Simulation summary

compound & space group & method & remark & energy of formation [eV/atom] \\
\hline
TlAgCdS$_2$ & P2/c, no. 13 & DFT-PBEsol & - & -0.30 \\
InBN$_2$ & P3m1, no. 156 & RPA@r2SCAN & doubtful: it includes the strain energy of another functional's geometry & 0.12 \\